Q: What does one-shot HSE06 on r²SCAN+rVV10 orbitals and geometries give for an unsupported 5-cation-layer (001) slab cleaved from ferroelectric o-HfO2 (Pca21) (polar axis c, bare, faces named by its polarization as cut) (remark: not checked against measurements; the film left that phase as it relaxed, and what it became depends on the search; the k-mesh can miss a band edge)?
A: The ionization energy I at the face with positive polarization charge is 8.23 eV, the ionisation energy I of the surface with negative bound charge is 8.25 eV, the E_ea (positively polarised face) is 2.82 eV, the E_vac − E_CBM at the negative polar face is 2.85 eV and the computed bandgap (counting any surface states) is 5.4 eV.

Q: What does r²SCAN+rVV10 give for an unsupported 5-cation-layer (110) slab cleaved from ferroelectric o-Hf0.5Zr0.5O2 (Pca21) (polar axis c, Hf and Zr in alternate planes, bare) (remark: not checked against measurements; the k-mesh can miss a band edge)?
A: The ionization energy of the surface with the higher vacuum level is 5.79 eV, the ionization energy of the surface with the lower vacuum level is 5.52 eV, the electron affinity referenced to the higher of the slab's two vacuum levels is 2.10 eV, the E_EA on the low-vacuum-level side of the slab is 1.84 eV and the computed bandgap (counting any surface states) is 3.7 eV.

Q: What does r²SCAN+rVV10 give for a nonpolar o-phase (Pbcn) ZrO2 (011) film with 8 layers of metal ions and vacuum on both sides (indexed on a 5.0 × 5.6 × 5.2 Å cell, with 3 H2O taken up on each face per 38 Å² cell) (remark: the same calculation in HSE06 missed its lab check; the Pbcn crystal isn't quite a minimum; sensitive to the arrangement of H; the k-mesh can miss a band edge)?
A: The E_vac − E_VBM(bulk) on the side with the higher vacuum level is 6.88 eV and the bulk-referenced IP of the surface with the lower vacuum energy is 6.35 eV.